## two-atom system of uncharged Li and Cr in free space, lowest electronic state found, classical scattering by the repulsive part of the potential, by centre-of-mass energy
scalar-relativistic LDA results
remark: not checked against measurements
diffusion cross section at 100 eV: 1.50 Å²
diffusion cross section at 300 eV: 0.734 Å²
diffusion cross section at 1000 eV: 0.296 Å²
diffusion cross section at 3000 eV: 0.108 Å²

## non-crystalline Al2O3 with 7.2 surface OH groups per square nanometer, reaction AsH3 → AsH2* + H*, 1.11 nm² cell
r2SCAN+rVV10 results
remark: one patch of a glass that a learned potential made; the slab has a lower form
interatomic distance across the newly formed As–O bond in the relaxed product: 1.91 Å
interatomic distance across the newly formed H–Al bond in the relaxed product: 1.60 Å

## rutile GeO2 [P42/mnm], interstitial N, in the lowest form on its migration path
r²SCAN results
remark: not checked against measurements
min eig(P_ij), elastic dipole tensor, q = -1, E_F − E_VBM = 0 (positive for expansion): 10.0 eV
intermediate principal double-force moment of the defect (elastic dipole, positive = expansive), charge -1, Fermi level at the top of the valence band: 15.8 eV
largest eigenvalue of the defect force-dipole tensor at charge -1, with the Fermi level at the valence band edge (positive when the defect expands the lattice): 35.6 eV

## GaMe3 adsorbed on α-cristobalite SiO2(101) with 2.4 OSiMe3 and 2.4 OH per nm², coverage 0.61 per nm², intact
RPA+rSE@PBEsol//r2SCAN+rVV10 results
remark: not checked against measurements; distant slab atoms move, so it may depend on the cell's size; one of several forms of this termination
adsorption energy E_ads (negative = exothermic): -0.65 eV

## NiAl [Pm-3m], P trapped at a vacancy of Al, P next to 8 Ni and 6 Al
r²SCAN results
Bader charge on P: -0.53 e
P Bader volume: 13.5 Å^3

## O-vacancy defect in low-density a-InGaZnO4 (5.53 g cm⁻³), mean over sites
r²SCAN results
remark: a learned potential made the glass; not checked against measurements
minimum single-hop barrier for vacancy migration, q = +2: 0.65 eV

## Si-terminated hexagonal MoSi2(10-11) with adsorbed CH3I
rev-vdW-DF2 results
remark: this method missed its lab check
E_ads (negative if bound): -0.51 eV
energy of formation from CH4(g), HI(g) and H2(g): 0.15 eV

## gaseous YH2(NH2), name: amidodihydridoyttrium
ωB97M-V//ωB97X-D3(BJ) results
H 1s contribution to the hole orbital after ionisation without geometry relaxation: 79 %
Y 4d contribution to the hole orbital after ionisation without geometry relaxation: 14 %
hole-orbital weight outside the occupied free-atom shells (vertical ionization): 6 %
root-mean-square orbital radius r_rms of the electron removed by vertical ionization: 2.0 Å